compound, space group, case, functional, remark, result
alpha-cristobalite SiO₂ (101) surface carrying 4.9 × 10¹⁴ single silanols/cm², -, "band of the bend of CH bonded to two C and Ir (the 6th highest in wavenumber of 8 such; one mode per cell) at the reacting site after the step O-H* + Ir(EtCp)(cod) → O-Ir(cod)* + EtCpH (cod = 1,5-cyclooctadiene), 1.6 nm² surface cell", rev-vdW-DF2, such values missed their lab check in r2SCAN+rVV10; the product may have lower forms, harmonic wavenumber 918 cm-1
surface-hydroxylated α-Al₂O₃(0001) with bridge-bonded OH at an areal density of 15.3 nm⁻², -, "band of the antisymmetric Al-O stretch of OH bonded to two Al (one mode per cell) at the reacting site after the step Ru(chd)(CO)3 → Ru(chd)(CO)2* + CO (chd = 1,3-cyclohexadiene), 1.4 nm² surface cell", rev-vdW-DF2, "such values missed their lab check in r2SCAN+rVV10; the product may have lower forms; less sure, as it couples to atoms that were held", harmonic wavenumber 572 cm-1
germanium, -, "hydrogen–aluminum complex (Hᵢ–Al_Ge), at the measured lattice, charge 0, Cs symmetry, local vibrational mode: the 3rd highest of 5", RPBE, the cell may be too small, "ω_harm (64-site cell, 1 k-point) 414 cm-1"
HfO2, Pca21, "Al on Hf's site next to Si on Hf's site, charge -1, C1 symmetry, local vibrational mode: the 2nd highest of 3, mainly a stretch of O-Si", HSE06 at r2SCAN's lattice, "its lab check passed, but had no case like this", harmonic wavenumber 899 cm-1
cubic yttrium oxide, Ia3̄, "silicon–nitrogen complex (Si_Y–N_O), charge +2, C1 symmetry, local vibrational mode: the 2nd highest of 5", RPBE at r2SCAN's lattice, "its lab check passed, but had no case like this", harmonic wavenumber 791 cm-1
cubic diamond (carbon), -, "carbon–germanium complex (Cᵢ–Ge_C), charge -2, Cs symmetry, local vibrational mode: the 2nd highest of 5 found about its light atoms", PBEsol at r2SCAN's lattice, "the defect has a further local mode, which wasn't calculated", harmonic wavenumber 1627 cm-1
OH-terminated amorphous InGaZnO₄ (6.9 OH nm⁻²), -, "band of the umbrella of CH3 bonded to N (mixed with the antisymmetric deformation of CH3 bonded to Si; 2 modes per cell) at the reacting site before the step O-H* + O-SiMe2(NMe2)* → (O)2SiMe2* + HNMe2 (earlier: SiMe2(NMe2)2 binds at O-H and loses NMe2 as HNMe2), 1.2 nm² surface cell", rev-vdW-DF2, "such values missed their lab check in r2SCAN+rVV10; one small patch, and a learned potential made the glass", harmonic vibrational frequency (intensity-weighted average) 1398 cm-1
bare Rh(111), -, "band of the antisymmetric deformation of CH3 bonded to two Rh (the lower in wavenumber of 2 such; one mode per cell) at the reacting site after the step AlMe3 → AlMe2* + Me*, 1.0 nm² cell", r2SCAN+rVV10, such values missed their lab check in r2SCAN+rVV10; the product may have lower forms, harmonic wavenumber 1256 cm-1; harmonic frequency with H replaced by D 903 cm-1
zinc-blende SiGe, F-43m, "P on Ge's site next to a vacancy of Si, an ordered alloy, charge -1, C3v symmetry, local vibrational mode: the only one, 2-fold degenerate", r²SCAN, the ground state's spin is unsure; another spin is lower in r2SCAN, "harmonic wavenumber 436 cm-1; ω_harm (64-site cell, 1 k-point) 436 cm-1"
tetragonal strontium titanate, I4/mcm, "hydrogen–sodium complex (Hᵢ–Na_Sr), charge 0, C1 but nearly Cs symmetry, local vibrational mode: the only one, mainly a stretch of O-H", RPBE at r2SCAN's lattice, the perfect host has unstable modes in r2SCAN, harmonic wavenumber 3677 cm-1
wurtzite GaN, P63mc, "Na on Ga's site, charge +1, C3v symmetry, local vibrational mode: the 3rd highest of 3, mostly of atoms other than the defect's Na, in a phonon gap", RPBE at r2SCAN's lattice, "its lab check passed, but had no case like this; the ground state's spin is unsure", harmonic wavenumber 455 cm-1
β-Si3N4, P63/m, "Ge on Si's site next to Si on N's site, charge +2, Cs symmetry, local vibrational mode: the 2nd highest of 3, mostly of atoms other than the defect's Si, in a phonon gap", PBEsol at r2SCAN's lattice, "its lab check passed, but had no case like this", harmonic wavenumber 802 cm-1
indium phosphide, -, "selenium–carbon complex (Se_P–C_P), charge 0, Cs symmetry, local vibrational mode: the 3rd highest of 3, mainly a stretch of In-C", PBEsol at r2SCAN's lattice, -, "ω_harm (64-site cell, 1 k-point) 499 cm-1"
uncovered (110) face of molybdenum, -, "band of the bend of NH bonded to two Mo and N (the lower in wavenumber of 2 such; one mode per cell) at the reacting site after the step N2H4 → NHNH2* + H* (N2H4 dissociates at a bond to H), 1.1 nm² surface cell", GGA-PBEsol, such values missed their lab check in r2SCAN+rVV10; the product may have lower forms, harmonic wavenumber 677 cm-1
zirconium silicate, I4₁/amd, "phosphorus–lanthanum complex (P_Si–La_Zr), charge 0, C2v symmetry, local vibrational mode: the only one", PBEsol at r2SCAN's lattice, "its lab check passed, but had no case like this; may lie within the host's longitudinal optical band", harmonic wavenumber 1105 cm-1
uncovered (111) face of iridium, -, "loss peak (mostly the antisymmetric C-H stretch of CH3 bonded to Si) in the infrared difference spectrum (after less before, reacting groups only, field normal to the surface, 20 cm-1 line width) of the step SiMe3* → SiMe2* + Me* (earlier: SiMe3(NMe2) dissociates at its bond to NMe2), 1.0 nm² surface cell", r2SCAN+rVV10, such values missed their lab check in r2SCAN+rVV10; the product may have lower forms, harmonic wavenumber 3070 cm-1